DFT results

orthorhombic TeSe (space group Cmcm, #63)
functional: r2SCAN+rVV10
DOS at the Fermi level (SOC included): 0.53 per eV per atom

orthorhombic Hf5Fe6Al (space group Immm, #71)
functional: r²SCAN
DOS at the Fermi level (SOC included): 0.23 per eV per atom
cohesive energy Ec including the spin-orbit interaction: 5.26 eV/atom

tetragonal Ba2In4Ga3Sn (space group P-4m2, #115)
functional: r²SCAN
DOS at the Fermi level (SOC included): 0.24 per eV per atom

monoclinic Sr6IrAu3 (space group P2_1/c, #14)
functional: r²SCAN
DOS at the Fermi level (SOC included): 0.42 per eV per atom

orthorhombic SbSe2 (space group Cmcm, #63)
functional: r2SCAN+rVV10
DOS at the Fermi level (SOC included): 0.45 per eV per atom

orthorhombic HfZr2Ni (space group Cmcm, #63)
functional: r²SCAN
DOS at the Fermi level (SOC included): 1.08 per eV per atom
cohesive energy Ec including the spin-orbit interaction: 5.67 eV/atom

rhombohedral Sr2Pd3Pt (space group R-3m, #166)
functional: r²SCAN
DOS at the Fermi level (SOC included): 0.50 per eV per atom

orthorhombic Hf5Pd9P7 (space group Amm2, #38)
functional: r²SCAN
DOS at the Fermi level (SOC included): 0.26 per eV per atom

BaPtCu (space group P-6m2)
functional: r²SCAN
DOS at the Fermi level (SOC included): 0.37 per eV per atom

Ba4SbTe2 (space group I41/amd)
functional: r2SCAN+rVV10
DOS at the Fermi level (SOC included): 0.25 per eV per atom

hexagonal PrOs2 (space group P6_3/mmc, #194)
functional: r²SCAN
DOS at the Fermi level (SOC included): 0.97 per eV per atom

tetragonal CaAu2Ge2 (space group I4/mmm, #139)
functional: r²SCAN
DOS at the Fermi level (SOC included): 0.28 per eV per atom